{"formula": "Hf4AlC2", "sg": "Cmcm", "case": "As at infinite dilution", "xc": "r2SCAN meta-GGA", "heat of solution of As on C's site [eV]": -1.18, "heat of solution of As on C's site at saturation [eV]": 1.37, "change of volume by one atom of As on C's site [Å³]": 15.4}
{"formula": "Ti5Si2C3 MAX phase", "case": "As at infinite dilution", "xc": "DFT (PBEsol)", "heat of solution of As on C's site [eV]": 1.93, "heat of solution of As on C's site at saturation [eV]": 2.79, "change of volume by one atom of As on C's site [Å³]": 12.8}
{"formula": "Nb5C2", "sg": "C2/c", "case": "As at infinite dilution", "xc": "r2SCAN meta-GGA", "heat of solution of As on C's site [eV]": 0.19, "heat of solution of As on C's site at saturation [eV]": 2.22, "change of volume by one atom of As on C's site [Å³]": 14.7}
{"formula": "Zr4GaC2", "sg": "Cmcm", "case": "dilute As solute", "xc": "r2SCAN meta-GGA", "heat of solution of As on C's site [eV]": -1.50, "heat of solution of As on C's site at saturation [eV]": 1.26, "change of volume by one atom of As on C's site [Å³]": 16.0}
{"formula": "Ta2V3C4", "sg": "C2/m", "case": "As at infinite dilution", "xc": "r2SCAN meta-GGA", "heat of solution of As on C's site [eV]": 2.24, "heat of solution of As on C's site at saturation [eV]": 3.03, "change of volume by one atom of As on C's site [Å³]": 12.3}